| Compound | Symmetry | Case | Theory | Remark | Calculated band gap E_g [eV] |
|---|---|---|---|---|---|
| Ti4TaC5 | #87 | 5 GPa | r2SCAN+SOC | - | 0.00 |
| Ba2CrNbO6 | #225 | +1.6% axial strain in the [111] direction | BLYP | not the ground state | 0.73 |
| C3H5Cl5NNb | #33 | - | optB88-vdW | - | 2.45 |
| ReMoTe4 | - | sheet | rSCAN | - | 0.00 |
| In2Al6As7P | P3m1 | - | r2SCAN50 | - | 3.96 |
| PN2Cl5 | #1 | - | HSE06+D3 | - | 4.43 |
| Yb2AgAuIn4 | Amm2 | -1.5% uniaxial strain along [010] | rMS-RPBEl | 4f levels left out | 0.00 |
| C10H5ClO3 | P-1 | at 4 GPa | DD-r2SCANH | - | 4.86 |
| MgLaIrGe2 | #119 | - | HSE06 hybrid DFT | - | 0.00 |
| Hg2Cd5S7 | #119 | lattice fixed to that of Hg2Zn5S7 | HLE17 | - | 1.85 |
| CsK2MnSe4 | #121 | - | LDA+U | - | 0.16 |
| MnRhNiIn | #47 | - | r2SCAN meta-GGA | - | 0.00 |